orthorhombic NiSi in Pnma, No. 62 / revTPSS / ρ_calc 6.17 g/cm^3 / Fermi-level density of states 0.24 per eV per atom [expt.: density = 5.927 g/cm³ (X-ray)]